Calculated properties

Compound, Space group, System, Theory, Remark, Result
α-quartz SiO2, P3221, "C on Si's site next to Ge on Si's site, in its lowest form at each charge", HSE06, not checked against measurements, "relaxation volume (charge 0) -33.5 Å³; slope of the formation energy with tensile biaxial strain in the (001) plane (charge 0) 117 meV/%; slope of the formation energy with tensile strain under uniaxial stress along [100] (charge 0, minimum over orientations) 21 meV/%; slope of the formation energy with tensile strain under uniaxial stress along [100] (charge 0, maximum over orientations) 80 meV/%"
amorphous In-Ga oxide (In:Ga = 1:2), -, "Ga atom (bonded to 4 O; 3.02 Å from the defect) at an O vacancy (charge 0; the missing O was bonded to 3 Ga; nearest metals Ga at 1.5 Å, Ga at 1.5 Å, Ga at 2.4 Å, Ga at 3.0 Å and Ga at 3.0 Å)", LAK on r²SCAN geometries, such values missed their lab check; a learned potential made the glass, quadrupole coupling C_Q of ⁷¹Ga 21.6 MHz
hydrolysis of the Ge-H bond of Ge(GeH3)3-H (a cluster model of germanium) by water assisted by NH3 in aqueous solution, -, "microsolvated by 3 additional H2O, c(etchant) = 1 mol/L, direct path without an adduct", ωB97M-V/C-PCM//B3LYP-D4, this method missed its lab check; the change with temperature is unreliable; ωB97M-V's barriers for Ge and SiGe are far above those from measured etch rates, "log10 of the Eyring rate per bond in s⁻¹ (80 °C, 1 mol/L of etchant) -12.2"
O in-diffusion saddle point for the mixed Co–Si termination of CoSi2(110), -, "O loading 9.9 atoms/nm² (8 per cell), one atom—the most weakly bound—between its preferred sites ≤ 2.15 Å and 2.15–4.3 Å deep, rest of the layer on the surface", rev-vdW-DF2, -, "largest displacement of a host atom (in the cell, from all its O atoms together) 1.00 Å; strain energy of the host lattice (in the cell, from all its O atoms together) 6.05 eV"